Calculations on H interstitial in amorphous In-Zn-O (In:Zn = 5:1) (averaged across sites) with DD-PBE0 + transition-state theory with r2SCAN prefactors (remark: a learned potential made the glass; not checked against measurements) yield a log10 of the intersite proton jump rate in Hz at 100 °C, lowest-barrier hop between O sites, charge state +1 of 5.1, a log10 of the intersite proton jump rate in Hz at 250 °C, lowest-barrier hop between O sites, charge state +1 of 7.3 and a log10 of the intersite proton jump rate in Hz at 400 °C, lowest-barrier hop between O sites, charge state +1 of 8.5.
Calculations on the etch step SF4(g) → F (on 1 Ge) + SF3 (on 1 Ge) (SF4 breaking its S-F bond) on (100)-oriented germanium with a bare surface of tilted dimers in p(2×2) periodicity (simulation cell of 1.28 nm²) with r2SCAN+rVV10 (remark: not checked against measurements) yield an adsorption energy E_ads before reaction (negative = exothermic) of -0.55 eV and a reaction energy ΔE_r (product relative to isolated reactants) of -2.69 eV.
Calculations on tetragonal P42/nmc HfO2 with Ga and Ta substituting 12.5% and 12.5% of the cations, respectively (fully relaxed, single Hf24Ga4Ta4O64 SQS) with r2SCAN+rVV10 (remark: the tetragonal cell is distorted, and is tetragonal only on average; the cell is held, and may deform if free) yield an average transverse effective charge Z*_T of Ga of 3.47 e, an average transverse effective charge Z*_T of Hf of 5.23 e, an average transverse effective charge Z*_T of Ta of 6.22 e and an average transverse effective charge Z*_T of O of -2.57 e.
Calculations on H segregant at the coincidence interface between Ir(111) and β-Si3N4(0001) (A = 1.60 nm² per solute, coincidence lattice of 25:3 surface meshes, azimuthal rotation 30°, Si3N4 strained by 3.2% and 3.2%) with RPBE (remark: not checked against measurements; an idealized interface, with no sites tried inside the Si3N4) yield an E_seg at the most stable segregation site, relative to an interstitial site in bulk Ir (negative if bound) of -1.39 eV.